DFT results

DFT (r2SCAN) predicts that interstitial O near the monoclinic ZrO2(001)/amorphous SiO2 interface (3.6 Å into the monoclinic ZrO2 from interface 1, bonded to 1 O + 3 Zr at charge +2, bonded to 3 Zr at charge -2) (remark: one site in one model; a metastable level in HSE06; its depth differs with its charge; the same calculation in HSE06 missed its lab check) has an ε(+2/+1) − E_VBM (monoclinic ZrO2) of 0.97 eV.